wurtzite GaN with B on 6.25% of the cation sites, stress-free, one quasi-random Ga45B3N48 cell; r²SCAN (remark: the same calculation in r2SCAN+rVV10 missed its lab check); ε∞ perpendicular to c: 5.37; high-frequency dielectric constant parallel to the c axis: 5.54
reaction Mo(N(CH3)2)2* → Mo(N(CH3)2)* + N(CH3)2* on Si-terminated tetragonal MoSi2(112); RPBE//rev-vdW-DF2 (remark: this method puts whole depositions too far uphill); reaction energy with each species adsorbed separately: 0.02 eV
amorphous AlOF (a-AlOF), reaction Al(CO)* + 3 F* → Al vacancy + AlF3(CO)(g) at a top Al atom (originally bonded to 4 F and 2 O), with surface reconstruction, 1.39 nm² surface cell; rev-vdW-DF2//r2SCAN+rVV10 (remark: not checked against measurements; a state may be metastable; one site of one small amorphous model); E_des of the etch product: 4.01 eV
AlH3(N(CH3)3) adsorbed on Al-terminated RuAl(100) precovered with 14.9 Al per nm², surface cell area 1.07 nm²; r2SCAN+rVV10//rev-vdW-DF2 (remark: the same calculation in rev-vdW-DF2 missed its lab check on clean surfaces; a bond is so stretched that an adsorbate may be little more than its pieces; an adsorbed state may be short-lived; the layer is metastable); adsorption energy E_ads (negative = bound): -1.25 eV; ΔΔE_ads vs. clean surface (positive = weaker binding): 1.08 eV